Calculated properties

plumbous oxide (PbO) (I4/m), neutral interstitial Pb (Pbᵢ), 24-atom cell, Pb-rich growth conditions by r2SCAN+rVV10 -> defect formation energy 1.84 eV
Ir₇In (Fm-3m), neutral Ir vacancy (V(Ir)) (next to 2 In and 10 Ir), 32-atom cell, Ir-rich growth conditions by PET-OMAD-S (machine-learned potential) -> defect formation energy 1.53 eV
Ge₂Si₉C (Cm), neutral Si vacancy (V(Si)) (site 5 of 5), 36-atom simulation cell, with respect to the elemental phases by r²SCAN -> defect formation energy 2.59 eV
LaAgAl₄Ge₂ (R-3m), neutral Ge vacancy (V(Ge)), 32-atom simulation cell, with respect to the elemental phases by rev-vdW-DF2 (remark: doubtful: it includes the strain energy of another functional's geometry) -> defect formation energy 1.46 eV
ordered PtS₀.₅Se₀.₅ (P-4m2), neutral Pt vacancy (V(Pt)), 32-atom simulation cell, with respect to the elemental phases by r²SCAN -> defect formation energy 1.92 eV
Mg₁₄NbBi (P-6m2), neutral Mg vacancy (V(Mg)) (next to 12 Mg), 48-atom simulation cell, with respect to the elemental phases by r2SCAN+SOC (remark: doubtful: it includes the strain energy of another functional's geometry) -> defect formation energy 0.66 eV
K₃CuC₄N₄ (R3c), neutral Cu vacancy (V(Cu)), 48-atom simulation cell, with respect to the elemental phases by SevenNet-0 (machine-learned potential) -> defect formation energy 2.20 eV
Pb4S3Se (R-3m), neutral Pb vacancy (next to 6 S), 32-atom cell, from the pure elements by HSE06 (remark: doubtful: it includes the strain energy of another functional's geometry) -> defect formation energy 2.72 eV
Ba2MgZn3Al4 (P-4m2), neutral Zn vacancy (4-fold site), 30-atom cell, from the pure elements by r²SCAN -> defect formation energy 1.67 eV
SrPbTeO6 (P312), neutral Sr interstitial, 27-atom cell, from the pure elements by AM05 (remark: doubtful: it includes the strain energy of another functional's geometry) -> defect formation energy -2.91 eV
Mg₃La₄Co₂ (P2/m), neutral La vacancy (V(La)) (15-fold site), 36-atom simulation cell, with respect to the elemental phases by r2SCAN+SOC (remark: doubtful: it includes the strain energy of another functional's geometry) -> defect formation energy 2.42 eV
Ca₂AlGeP (P2₁/m), neutral Al vacancy (V(Al)), 30-atom simulation cell, with respect to the elemental phases by HSE06 (remark: doubtful: it includes the strain energy of another functional's geometry) -> defect formation energy 2.28 eV
HfIr6Ga5 (Immm), neutral H interstitial, 24-atom cell, from the pure elements by PET-OMat-S (machine-learned potential) -> defect formation energy 0.80 eV
ordered WSe₁.₅Te₀.₅ (P3m1), neutral antisite Se on the Te sublattice (Se(Te)) (site 1 of 2), 36-atom simulation cell, with respect to the elemental phases by r2SCAN+rVV10 -> defect formation energy -0.96 eV
ThOsSi₃ (I4mm), neutral antisite Th on the Os sublattice (Th(Os)), 25-atom simulation cell, with respect to the elemental phases by r²SCAN -> defect formation energy 6.13 eV
Mg₂Cd₃HgTe₆ (P3m1), neutral Mg vacancy (V(Mg)) (site 2 of 2), 36-atom simulation cell, with respect to the elemental phases by r²SCAN -> defect formation energy 4.16 eV
molybdic anhydride (MoO₃) (P1), neutral O vacancy (V(O)) (site 3 of 12), 32-atom cell, Mo-rich growth conditions by GGA-PBEsol -> defect formation energy 0.83 eV
Ti₃Co₅ (Pbam), neutral Ti vacancy (V(Ti)) (10-fold site), 32-atom cell, Ti-rich growth conditions by SOGGA (remark: doubtful: it includes the strain energy of another functional's geometry) -> defect formation energy 3.47 eV
Y2Pt4InGa3 (P-4m2), neutral In-on-Pt antisite (site 2 of 3), 30-atom cell, from the pure elements by BLYP (remark: doubtful: it includes the strain energy of another functional's geometry) -> defect formation energy 2.40 eV
Ti₆ZnBi (Pm-3), neutral antisite Bi on the Zn sublattice (Bi(Zn)), 32-atom simulation cell, with respect to the elemental phases by r2SCAN+SOC -> defect formation energy -0.07 eV
BaMg6Ga4 (P-6m2), neutral Ga vacancy (9-fold site), 33-atom cell, from the pure elements by rev-vdW-DF2 (remark: doubtful: it includes the strain energy of another functional's geometry) -> defect formation energy 1.09 eV
cesium tetrabromogallate (CsGaBr₄) (Pnma), neutral Br vacancy (V(Br)) (site 1 of 3), 24-atom simulation cell, with respect to the elemental phases by optB88-vdW (remark: doubtful: it includes the strain energy of another functional's geometry) -> defect formation energy 2.83 eV
MnAu₅Al (P4/mmm), neutral Mn vacancy (V(Mn)), 28-atom simulation cell, with respect to the elemental phases by GGA-PBEsol -> defect formation energy 0.36 eV
ScZrIrAg (F-43m), neutral antisite Sc on the Ag sublattice (Sc(Ag)), 32-atom simulation cell, with respect to the elemental phases by r²SCAN -> defect formation energy 0.63 eV